Simulation summary

RPBE + a Boltzmann size-effect model run on CaZn5 (P6/mmm), averaged over orientations, single crystal with fully diffuse surfaces (remark: not checked against measurements; its bulk resistivity comes from a calculation that missed its lab check) finished: electrical resistivity at T = 295 K for a square cross-section interconnect line with 5 nm width = 41.2 μΩ cm, electrical resistivity at T = 295 K for a square cross-section interconnect line with 10 nm width = 28.3 μΩ cm, electrical resistivity at T = 295 K for a square cross-section interconnect line with 20 nm width = 21.8 μΩ cm, electrical resistivity at T = 295 K for a square cross-section interconnect line with 50 nm width = 18.2 μΩ cm
r²SCAN + a Boltzmann size-effect model run on hexagonal Al5W (#182), (10-10) single crystal, transport along [-12-10], fully diffuse surface scattering (p = 0) (remark: not checked against measurements; its bulk resistivity comes from a calculation that missed its lab check) finished: electrical resistivity at T = 295 K for a square cross-section interconnect line with 5 nm width = 48.8 μΩ cm, electrical resistivity at T = 295 K for a square cross-section interconnect line with 10 nm width = 29.9 μΩ cm, electrical resistivity at T = 295 K for a square cross-section interconnect line with 20 nm width = 20.0 μΩ cm
RPBE + a Boltzmann size-effect model run on C40 tantalum disilicide (#180), single-crystalline, specularity parameter p = 0, average over crystal orientations (remark: not checked against measurements; its bulk resistivity comes from a calculation that missed its lab check) finished: electrical resistivity at T = 295 K for a square cross-section interconnect line with 5 nm width = 78.5 μΩ cm, electrical resistivity at T = 295 K for a square cross-section interconnect line with 10 nm width = 57.2 μΩ cm, electrical resistivity at T = 295 K for a square cross-section interconnect line with 20 nm width = 46.4 μΩ cm, electrical resistivity at T = 295 K for a square cross-section interconnect line with 50 nm width = 40.0 μΩ cm
r²SCAN + a Boltzmann size-effect model run on LuGa3 (Pm-3m), (111) top surface, current along [10-1], single crystal with fully diffuse surfaces (remark: not checked against measurements; its bulk resistivity comes from a calculation that missed its lab check) finished: electrical resistivity at T = 295 K for a square cross-section interconnect line with 5 nm width = 28.6 μΩ cm, electrical resistivity at T = 295 K for a square cross-section interconnect line with 10 nm width = 20.7 μΩ cm, electrical resistivity at T = 295 K for a square cross-section interconnect line with 20 nm width = 16.5 μΩ cm
PBEsol + a Boltzmann size-effect model run on cubic LiNi2Si (#225), single-crystalline, specularity parameter p = 0, average over crystal orientations (remark: not checked against measurements; its bulk resistivity comes from a calculation that missed its lab check) finished: electrical resistivity at T = 295 K for a square cross-section interconnect line with 5 nm width = 19.3 μΩ cm, electrical resistivity at T = 295 K for a square cross-section interconnect line with 10 nm width = 12.8 μΩ cm, electrical resistivity at T = 295 K for a square cross-section interconnect line with 20 nm width = 9.38 μΩ cm, electrical resistivity at T = 295 K for a square cross-section interconnect line with 50 nm width = 7.27 μΩ cm
r²SCAN + a Boltzmann size-effect model run on orthorhombic ScGe2 (scandium digermanide) (#63), (110) surface orientation, in-plane transport direction orthogonal to [001], no grain boundaries, purely diffuse surface scattering (remark: not checked against measurements; its bulk resistivity comes from a calculation that missed its lab check) finished: electrical resistivity at T = 295 K for a square cross-section interconnect line with 5 nm width = 71.0 μΩ cm, electrical resistivity at T = 295 K for a square cross-section interconnect line with 10 nm width = 50.5 μΩ cm, electrical resistivity at T = 295 K for a square cross-section interconnect line with 20 nm width = 40.1 μΩ cm
r²SCAN + a Boltzmann size-effect model run on 4H-metallic silver, (0001) surface orientation, in-plane transport direction orthogonal to [11-20], no grain boundaries, purely diffuse surface scattering (remark: not checked against measurements) finished: electrical resistivity at T = 295 K for a square cross-section interconnect line with 5 nm width = 21.8 μΩ cm, electrical resistivity at T = 295 K for a square cross-section interconnect line with 10 nm width = 11.8 μΩ cm, electrical resistivity at T = 295 K for a square cross-section interconnect line with 20 nm width = 6.75 μΩ cm
r²SCAN + a Boltzmann size-effect model run on LiRhGa2 (Fm-3m), (110) top surface, current in that plane and perpendicular to [1-10], single crystal with fully diffuse surfaces (remark: not checked against measurements; its bulk resistivity comes from a calculation that missed its lab check) finished: electrical resistivity at T = 295 K for a square cross-section interconnect line with 5 nm width = 33.6 μΩ cm, electrical resistivity at T = 295 K for a square cross-section interconnect line with 10 nm width = 24.7 μΩ cm, electrical resistivity at T = 295 K for a square cross-section interconnect line with 20 nm width = 20.3 μΩ cm